Computed values

r2SCAN meta-GGA predicts that monoclinic Hf4Mo2Ga3C3 (No. 15) has an electrons per atom (filled shells, Ga 4p) of 2.2, a band centre from the Fermi level (filled shells, Ga 4p) of -3.11 eV, an electrons per atom (filled shells, C 2p) of 3.2 and a band centre from the Fermi level (filled shells, C 2p) of -4.49 eV. r2SCAN meta-GGA gives triclinic Sn(PO4)(OH) (No. 2) an electrons per atom (filled shells, Sn 5s) of 0.6, a band centre from the valence band top (filled shells, Sn 5s) of -7.91 eV, an electrons per atom (filled shells, Sn 5p) of 0.9, a band centre from the valence band top (filled shells, Sn 5p) of -5.22 eV, an electrons per atom (filled shells, H 1s) of 0.3 and a band centre from the valence band top (filled shells, H 1s) of -6.09 eV. r2SCAN+rVV10 predicts that tetragonal Fr2SnCl4 (No. 139) has an electrons per atom (filled shells, Sn 5s) of 1.9, a band centre from the valence band top (filled shells, Sn 5s) of -5.64 eV, an electrons per atom (filled shells, Sn 5p) of 1.4, an electrons per atom (filled shells, Cl 3p) of 5.6 and a band centre from the valence band top (filled shells, Cl 3p) of -3.64 eV. r2SCAN meta-GGA gives cubic MnFeCoSb (No. 216) an electrons per atom (filled shells, Mn 3d) of 5.8, a band centre from the Fermi level (filled shells, Mn 3d) of -2.37 eV, an electrons per atom (filled shells, Fe 3d) of 7.2, a band centre from the Fermi level (filled shells, Fe 3d) of -1.46 eV, an electrons per atom (filled shells, Co 3d) of 8.1 and a band centre from the Fermi level (filled shells, Co 3d) of -1.83 eV. r2SCAN+U gives Ra2V3HP6O22 (P-1) an electrons per atom (filled shells, O 2p) of 5.1 and a band centre from the valence band top (filled shells, O 2p) of -4.55 eV. r2SCAN meta-GGA gives cubic GdYbAg2 (No. 225) an electrons per atom (filled shells, Yb 4f) of 13.7, a band centre from the Fermi level (filled shells, Yb 4f) of -0.36 eV, an electrons per atom (filled shells, Ag 4d) of 9.7 and a band centre from the Fermi level (filled shells, Ag 4d) of -5.17 eV. r2SCAN+U predicts that Ni3Mn(PO4)4 (Pm) has an electrons per atom (filled shells, Ni 3d) of 8.1, a band centre from the Fermi level (filled shells, Ni 3d) of -3.13 eV, an electrons per atom (filled shells, Mn 3d) of 4.8, a band centre from the Fermi level (filled shells, Mn 3d) of -4.65 eV, an electrons per atom (filled shells, P 3p) of 1.0 and a band centre from the Fermi level (filled shells, P 3p) of -5.59 eV. r2SCAN+rVV10 predicts that orthorhombic PbYb2S4 (No. 62) has an electrons per atom (filled shells, Pb 6s) of 1.8, a band centre from the Fermi level (filled shells, Pb 6s) of -7.89 eV, an electrons per atom (filled shells, Pb 6p) of 1.4, an electrons per atom (filled shells, Yb 5d) of 1.7, an electrons per atom (filled shells, Yb 4f) of 13.5 and a band centre from the Fermi level (filled shells, Yb 4f) of -0.81 eV. r2SCAN meta-GGA gives Ce3Ni2B2N3 (I4/mmm) an electrons per atom (filled shells, B 2p) of 2.2, a band centre from the Fermi level (filled shells, B 2p) of -4.24 eV, an electrons per atom (filled shells, N 2p) of 3.8 and a band centre from the Fermi level (filled shells, N 2p) of -3.87 eV. r2SCAN+rVV10 predicts that monoclinic K2YNpTe4 (No. 10) has an electrons per atom (filled shells, K 3p) of 6.0, a band centre from the valence band top (filled shells, K 3p) of -14.15 eV, an electrons per atom (filled shells, Y 4d) of 1.8, an electrons per atom (filled shells, Np 6d) of 2.0, an electrons per atom (filled shells, Np 5f) of 4.2 and a band centre from the valence band top (filled shells, Np 5f) of -0.46 eV. r2SCAN meta-GGA gives Ti6SiSb2 (P-62m) an electrons per atom (filled shells, Sb 5p) of 3.8 and a band centre from the Fermi level (filled shells, Sb 5p) of -4.00 eV. r2SCAN meta-GGA gives NaZnSiO3(OH) (P212121) an electrons per atom (filled shells, O 2p) of 5.2 and a band centre from the valence band top (filled shells, O 2p) of -2.66 eV. r2SCAN meta-GGA predicts that Ir2CrGa (I4/mmm) has an electrons per atom (filled shells, Ga 4p) of 2.4 and a band centre from the Fermi level (filled shells, Ga 4p) of -4.53 eV. r2SCAN meta-GGA predicts that monoclinic BaMgZn (No. 12) has an electrons per atom (filled shells, Ba 5p) of 6.0, a band centre from the Fermi level (filled shells, Ba 5p) of -14.20 eV, an electrons per atom (filled shells, Zn 3d) of 10 and a band centre from the Fermi level (filled shells, Zn 3d) of -7.36 eV. r2SCAN+rVV10 gives rhombohedral SiAsPo3 (No. 148) an electrons per atom (filled shells, As 4s) of 2.0, a band centre from the Fermi level (filled shells, As 4s) of -10.76 eV, an electrons per atom (filled shells, As 4p) of 3.1, a band centre from the Fermi level (filled shells, As 4p) of -3.90 eV, an electrons per atom (filled shells, Si 3p) of 2.6 and an electrons per atom (filled shells, Po 6p) of 4.1. r2SCAN meta-GGA predicts that monoclinic PrTa3O9 (No. 11) has an electrons per atom (filled shells, Pr 5d) of 1.1, a band centre from the valence band top (filled shells, Pr 5d) of -2.76 eV, an electrons per atom (filled shells, Ta 5d) of 2.3, a band centre from the valence band top (filled shells, Ta 5d) of -3.50 eV, an electrons per atom (filled shells, O 2p) of 4.9 and a band centre from the valence band top (filled shells, O 2p) of -2.14 eV. r2SCAN meta-GGA predicts that tetragonal ZrCuGeAs (No. 129) has an electrons per atom (filled shells, Ge 4p) of 3.2, a band centre from the Fermi level (filled shells, Ge 4p) of -3.34 eV, an electrons per atom (filled shells, As 4s) of 1.7, a band centre from the Fermi level (filled shells, As 4s) of -11.36 eV, an electrons per atom (filled shells, As 4p) of 3.3 and a band centre from the Fermi level (filled shells, As 4p) of -4.11 eV. r2SCAN meta-GGA predicts that CdP2 (Pna21) has an electrons per atom (filled shells, Cd 4d) of 10, a band centre from the valence band top (filled shells, Cd 4d) of -8.38 eV, an electrons per atom (filled shells, P 3p) of 3.8 and a band centre from the valence band top (filled shells, P 3p) of -3.36 eV. r2SCAN+rVV10 gives monoclinic LiUSb2S6 (No. 14) an electrons per atom (filled shells, U 6d) of 2.6, an electrons per atom (filled shells, U 5f) of 2.8, a band centre from the valence band top (filled shells, U 5f) of -0.81 eV, an electrons per atom (filled shells, Sb 5s) of 1.9, a band centre from the valence band top (filled shells, Sb 5s) of -7.89 eV and an electrons per atom (filled shells, Sb 5p) of 2.3. r2SCAN meta-GGA gives orthorhombic Pd6Ag5Bi (No. 71) an electrons per atom (filled shells, Pd 4d) of 9.5, a band centre from the Fermi level (filled shells, Pd 4d) of -2.33 eV, an electrons per atom (filled shells, Ag 4d) of 9.8, a band centre from the Fermi level (filled shells, Ag 4d) of -4.33 eV, an electrons per atom (filled shells, Bi 6s) of 1.7 and a band centre from the Fermi level (filled shells, Bi 6s) of -11.56 eV. r2SCAN meta-GGA gives tetragonal Sr4Pt4Si (No. 86) an electrons per atom (filled shells, Pt 5d) of 9.3, a band centre from the Fermi level (filled shells, Pt 5d) of -3.11 eV, an electrons per atom (filled shells, Si 3p) of 3.0 and a band centre from the Fermi level (filled shells, Si 3p) of -4.01 eV. r2SCAN meta-GGA gives AgAu5Sn (C2/c) an electrons per atom (filled shells, Ag 4d) of 9.9, a band centre from the Fermi level (filled shells, Ag 4d) of -4.39 eV, an electrons per atom (filled shells, Au 5d) of 9.7, a band centre from the Fermi level (filled shells, Au 5d) of -4.57 eV, an electrons per atom (filled shells, Sn 5s) of 1.7 and a band centre from the Fermi level (filled shells, Sn 5s) of -7.61 eV. r2SCAN+rVV10 predicts that trigonal CeGaBr (No. 164) has an electrons per atom (filled shells, Ga 4p) of 2.2, a band centre from the valence band top (filled shells, Ga 4p) of -2.19 eV, an electrons per atom (filled shells, Br 4p) of 5.3 and a band centre from the valence band top (filled shells, Br 4p) of -4.48 eV. r2SCAN+rVV10 gives monoclinic calcium diantimonide (No. 11) an electrons per atom (filled shells, Sb 5s) of 1.8, a band centre from the Fermi level (filled shells, Sb 5s) of -9.49 eV, an electrons per atom (filled shells, Sb 5p) of 3.8 and a band centre from the Fermi level (filled shells, Sb 5p) of -2.96 eV.